Calculated properties

optB86b-vdW predicts that a sheet of InSbSeTe2 has a calculated E$_{g}$ of 0.55 eV.

GGA-PBEsol predicts that ordered AlP$_{0.75}$As$_{0.25}$ [I$\bar{4}$2m, no. 121] ((001)-plane biaxial strain: -1%) has an electron effective mass m* of 0.30 m₀.

GGA-PBE gives W3MoGe3Si5 [Cm] (+1.6% uniaxial strain along [001]) a largest W–ligand distance in the first coordination shell of 2.781 Å and an average strain perpendicular to the loading direction of -0.217 %.

GGA-PBE gives Nd3MnBi5 [P63/mcm] a heat of formation of -0.54 eV/atom.